{"formula": "Ba2YGaTe5", "sg": "Cmc21", "xc": "HSE06, on r2SCAN+rVV10's cells", "rate of change of the HSE06 band gap with pressure [meV per GPa]": -63, "dE_g/d(ln V) (HSE06) [eV]": 2.01}
{"formula": "Cs4CaCdSe4", "sg": "I-4", "xc": "HSE06, on r2SCAN+rVV10's cells", "rate of change of the HSE06 band gap with pressure [meV per GPa]": 169, "dE_g/d(ln V) (HSE06) [eV]": -4.01}
{"formula": "CsAgCl2", "sg": "P4/nmm", "xc": "HSE06, on r2SCAN+rVV10's cells", "rate of change of the HSE06 band gap with pressure [meV per GPa]": 117, "dE_g/d(ln V) (HSE06) [eV]": -2.65}
{"formula": "Ba4NI4F", "sg": "Pban", "xc": "HSE06, on r2SCAN+rVV10's cells", "rate of change of the HSE06 band gap with pressure [meV per GPa]": -153, "dE_g/d(ln V) (HSE06) [eV]": 3.83}
{"formula": "KHgF3", "sg": "R3c", "xc": "HSE06, on r2SCAN's cells", "rate of change of the HSE06 band gap with pressure [meV per GPa]": 30, "dE_g/d(ln V) (HSE06) [eV]": -1.30}
{"formula": "Ba4NAt4Cl", "sg": "I222", "xc": "HSE06, on r2SCAN+rVV10's cells", "rate of change of the HSE06 band gap with pressure [meV per GPa]": -13, "dE_g/d(ln V) (HSE06) [eV]": 0.25}
{"formula": "defect chalcopyrite cadmium gallium selenide", "sg": "I-4", "xc": "HSE06, on r2SCAN+rVV10's cells", "rate of change of the HSE06 band gap with pressure [meV per GPa]": 47, "dE_g/d(ln V) (HSE06) [eV]": -1.93}
{"formula": "Ba2InSbSe5", "sg": "Cmc21", "xc": "HSE06, on r2SCAN+rVV10's cells", "rate of change of the HSE06 band gap with pressure [meV per GPa]": -10, "dE_g/d(ln V) (HSE06) [eV]": 0.40}